Simulation summary

- amorphous mixed oxide of indium, gallium and zinc in the atomic proportions 10:1:1, O atom (neighbours In at 2.04 Å (which has 5 O), In at 2.14 Å (6 O), In at 2.17 Å (6 O)), defect-free, quenched sample 3, rearranged to a lower form, 1 eV broadening, energy scale calibrated to ZnO's measured peak: r2SCAN with half a core hole (remark: not checked against measurements; a learned potential made the glass) peak cross-section of the O K-edge absorption (1st of 3 peaks) 1.13 Mb, peak cross-section of the O K-edge absorption (2nd of 3 peaks) 0.87 Mb, peak cross-section of the O K-edge absorption (3rd of 3 peaks) 0.92 Mb